Computed values

At the r2SCAN meta-GGA level, orthorhombic LaPdAs₂ (Cmcm, #63) shows an interband contribution to ε2 at 0.5 eV of 33, an interband contribution to ε2 at 0.75 eV of 20, an interband contribution to ε2 at 1 eV of 17, an interband contribution to ε2 at 1.25 eV of 15, an interband contribution to ε2 at 1.5 eV of 13 and an interband contribution to ε2 at 2 eV of 16.
At the r2SCAN+rVV10 level, monoclinic PtTe₅ (P2/m, #10) shows an interband contribution to ε2 at 0.5 eV of 38, an interband contribution to ε2 at 0.75 eV of 49, an interband contribution to ε2 at 1 eV of 56, an interband contribution to ε2 at 1.25 eV of 63, an interband contribution to ε2 at 1.5 eV of 54 and an interband contribution to ε2 at 2 eV of 27.
According to r2SCAN meta-GGA, cubic ScNiAuZn (F-43m, #216) has an interband contribution to ε2 at 0.5 eV of 101, an interband contribution to ε2 at 0.75 eV of 62, an interband contribution to ε2 at 1 eV of 24, an interband contribution to ε2 at 1.25 eV of 11, an interband contribution to ε2 at 1.5 eV of 9.7 and an interband contribution to ε2 at 2 eV of 10.
According to r2SCAN meta-GGA, monoclinic Y₃Cu₄In₇ (C2/m, #12) has an interband contribution to ε2 at 3 eV of 16 and an interband contribution to ε2 at 5 eV of 7.3.
At the r2SCAN meta-GGA level, HfNb2Ga (Cmcm) shows an interband contribution to ε2 at 0.5 eV of 82, an interband contribution to ε2 at 0.75 eV of 66, an interband contribution to ε2 at 1 eV of 45, an interband contribution to ε2 at 1.25 eV of 33, an interband contribution to ε2 at 1.5 eV of 30 and an interband contribution to ε2 at 2 eV of 23.
According to r2SCAN meta-GGA, LaRh2GaAs (P4/nmm) has an interband contribution to ε2 at 0.5 eV of 71, an interband contribution to ε2 at 0.75 eV of 31, an interband contribution to ε2 at 1 eV of 17, an interband contribution to ε2 at 1.25 eV of 16, an interband contribution to ε2 at 1.5 eV of 19 and an interband contribution to ε2 at 2 eV of 13.
At the r2SCAN meta-GGA level, orthorhombic Ca₂Ir₂Pt (Immm, #71) shows an interband contribution to ε2 at 3 eV of 11 and an interband contribution to ε2 at 5 eV of 7.5.
At the r2SCAN meta-GGA level, La3Mg (I4/mmm) shows an interband contribution to ε2 at 0.5 eV of 102, an interband contribution to ε2 at 0.75 eV of 65, an interband contribution to ε2 at 1 eV of 47, an interband contribution to ε2 at 1.25 eV of 42, an interband contribution to ε2 at 1.5 eV of 35 and an interband contribution to ε2 at 2 eV of 20.
At the r2SCAN meta-GGA level, cubic Sr₃Pt₄Sn₄ (I-43m, #217) shows an interband contribution to ε2 at 0.5 eV of 44, an interband contribution to ε2 at 0.75 eV of 48, an interband contribution to ε2 at 1 eV of 43, an interband contribution to ε2 at 1.25 eV of 35, an interband contribution to ε2 at 1.5 eV of 24 and an interband contribution to ε2 at 2 eV of 12.
According to r2SCAN meta-GGA, hexagonal YRhZn (P-62m, #189) has an interband contribution to ε2 at 0.5 eV of 72, an interband contribution to ε2 at 0.75 eV of 39, an interband contribution to ε2 at 1 eV of 47, an interband contribution to ε2 at 1.25 eV of 39, an interband contribution to ε2 at 1.5 eV of 26 and an interband contribution to ε2 at 2 eV of 19.
At the r2SCAN meta-GGA level, tetragonal Ti₄Cu₃Au (P4mm, #99) shows an interband contribution to ε2 at 3 eV of 14 and an interband contribution to ε2 at 5 eV of 10.
According to r2SCAN meta-GGA, rhombohedral Mg₂Pt₃Ge (R-3m, #166) has an interband contribution to ε2 at 0.5 eV of 54, an interband contribution to ε2 at 0.75 eV of 43, an interband contribution to ε2 at 1 eV of 36, an interband contribution to ε2 at 1.25 eV of 35, an interband contribution to ε2 at 1.5 eV of 34 and an interband contribution to ε2 at 2 eV of 21.
At the r2SCAN meta-GGA level, Cu2Au4Al (I4/mmm) shows an interband contribution to ε2 at 0.5 eV of 60, an interband contribution to ε2 at 0.75 eV of 64, an interband contribution to ε2 at 1 eV of 49, an interband contribution to ε2 at 1.25 eV of 26, an interband contribution to ε2 at 1.5 eV of 14 and an interband contribution to ε2 at 2 eV of 9.4.
According to r2SCAN meta-GGA, tetragonal Sc₂MgAl (P4/mmm, #123) has an interband contribution to ε2 at 3 eV of 9.5 and an interband contribution to ε2 at 5 eV of 8.1.
According to r2SCAN meta-GGA, monoclinic Sc₆Se₅ (C2/m, #12) has an interband contribution to ε2 at 3 eV of 3.3 and an interband contribution to ε2 at 5 eV of 6.8.
According to r2SCAN meta-GGA, filled skutterudite SrRu₄Sb₁₂ has an interband contribution to ε2 at 0.5 eV of 31, an interband contribution to ε2 at 0.75 eV of 13, an interband contribution to ε2 at 1 eV of 10, an interband contribution to ε2 at 1.25 eV of 7.4, an interband contribution to ε2 at 1.5 eV of 6.8 and an interband contribution to ε2 at 2 eV of 17.
According to r2SCAN+rVV10, tetragonal Ba₂RhPd₃Bi₄ (P-4m2, #115) has an interband contribution to ε2 at 3 eV of 8.2 and an interband contribution to ε2 at 5 eV of 8.1.
At the r2SCAN meta-GGA level, orthorhombic MgRu₆Si₅ (Immm, #71) shows an interband contribution to ε2 at 3 eV of 16 and an interband contribution to ε2 at 5 eV of 8.2.
According to r2SCAN meta-GGA, orthorhombic La₃YAu₂ (Pmc2₁, #26) has an interband contribution to ε2 at 3 eV of 8.4 and an interband contribution to ε2 at 5 eV of 5.7.
According to r2SCAN meta-GGA, SrMgIn (C2/m) has an interband contribution to ε2 at 3 eV of 8.8 and an interband contribution to ε2 at 5 eV of 3.2.
According to r2SCAN meta-GGA, orthorhombic TiPd₈Sb₂ (Immm, #71) has an interband contribution to ε2 at 0.5 eV of 62, an interband contribution to ε2 at 0.75 eV of 47, an interband contribution to ε2 at 1 eV of 47, an interband contribution to ε2 at 1.25 eV of 37, an interband contribution to ε2 at 1.5 eV of 37 and an interband contribution to ε2 at 2 eV of 26.
At the r2SCAN meta-GGA level, Y2Cu2Si3 (Cmcm) shows an interband contribution to ε2 at 3 eV of 14 and an interband contribution to ε2 at 5 eV of 9.4.
At the r2SCAN meta-GGA level, hexagonal CaYPd₆ (P-6m2, #187) shows an interband contribution to ε2 at 3 eV of 17 and an interband contribution to ε2 at 5 eV of 6.0.
At the r2SCAN meta-GGA level, hexagonal Zr₉Mo₄Si (P6₃/mmc, #194) shows an interband contribution to ε2 at 0.5 eV of 85, an interband contribution to ε2 at 0.75 eV of 60, an interband contribution to ε2 at 1 eV of 45, an interband contribution to ε2 at 1.25 eV of 40, an interband contribution to ε2 at 1.5 eV of 38 and an interband contribution to ε2 at 2 eV of 29.